Fe2ZrGe (iron zirconium germanide) (Fm-3m) by r2SCAN => avg. Bader charge (Fe) -0.30 e, avg. Bader charge (Zr) 1.25 e, avg. Bader charge (Ge) -0.64 e
Sc2Mg2Cu2AuZn (P-4m2) by r2SCAN => avg. Bader charge (Sc) 1.52 e, avg. Bader charge (Mg) 1.56 e, avg. Bader charge (Cu) -1.29 e, avg. Bader charge (Au) -2.09 e, avg. Bader charge (Zn) -1.47 e
BaLaMnO4 (Pnma) by r2SCAN+U => avg. Bader charge (Ba) 1.55 e, avg. Bader charge (La) 2.11 e, avg. Bader charge (Mn) 1.70 e, avg. Bader charge (O) -1.34 e
RbSiH3 (P21/m) by r2SCAN => avg. Bader charge (Rb) 0.83 e, avg. Bader charge (Si) 1.36 e, avg. Bader charge (H) -0.73 e
Sc6CS5 (C2/m) by r2SCAN => avg. Bader charge (Sc) 1.67 e, avg. Bader charge (C) -2.36 e, avg. Bader charge (S) -1.53 e
Y-Ag-Ga compound Y8Ag2Ga (C2/m) by r2SCAN => avg. Bader charge (Y) 1.06 e, avg. Bader charge (Ag) -2.82 e, avg. Bader charge (Ga) -2.87 e
Mg2Pd5SnSi2 (magnesium palladium tin silicide) (P4/mbm) by r2SCAN => avg. Bader charge (Mg) 1.64 e, avg. Bader charge (Pd) -0.90 e, avg. Bader charge (Sn) 0.46 e, avg. Bader charge (Si) 0.39 e
reidite (zirconium silicate) (I41/a) by r2SCAN => avg. Bader charge (Zr) 2.76 e, avg. Bader charge (Si) 3.32 e, avg. Bader charge (O) -1.52 e
Yb2C3 (I-43d) by r2SCAN => avg. Bader charge (Yb) 1.52 e, avg. Bader charge (C) -1.01 e
Mg-Ga compound MgGa8 (I4/mmm) by r2SCAN => avg. Bader charge (Mg) 1.55 e, avg. Bader charge (Ga) -0.19 e
Bi2FeSnO6 (P21/c) by r2SCAN+U => avg. Bader charge (Bi) 1.94 e, avg. Bader charge (Fe) 1.48 e, avg. Bader charge (Sn) 2.52 e, avg. Bader charge (O) -1.31 e
Zn2Ni9O13 (zinc nickel oxide) (C2/m) by r2SCAN+U => avg. Bader charge (Zn) 1.39 e, avg. Bader charge (Ni) 1.36 e, avg. Bader charge (O) -1.15 e